Calculations on O-site Se (Se$_{\mathrm{O}}$) in beta-gallia (C2/m) (charge +3, spin 1/2, on the O site with 3 Ga at a mean 1.91 Å, about C1 symmetry, nucleus: Ga with 4 O at 1.81 to 1.89 Å, 3.1 Å from the atom with the most spin) with DD-PBE0 on HSE06 geometries (remark: this charge is never the stable one; the sign means little, as η is near 1) yield an e²qQ/h for ⁶⁹Ga of 14.3 MHz.